Computed values

| crystal | symmetry | functional | electronic DOS in a window of about ±0.2 eV centered on the Fermi energy [states/eV per atom] | ⟨v$_{F}$⟩ [10⁵ m/s] |
|---|---|---|---|---|
| In$_{2}$CaGe | #225 | DFT-r2SCAN | 0.329 | 10.15 |